## surface species SiH2N(C(CH3)(NCH3))(CH3) on mixed-terminated (Co/Si) CoSi2(110)
rev-vdW-DF2 results
shortest bond from adsorbate N to surface Si: 1.75 Å
shortest bond from adsorbate C to surface Si: 2.02 Å
shortest bond from adsorbate Si to surface Co: 2.25 Å
shortest bond from adsorbate Si to surface Si: 2.37 Å
shortest bond from adsorbate H to surface Co: 1.58 Å
longest C-N bond length within the adsorbate: 1.48 Å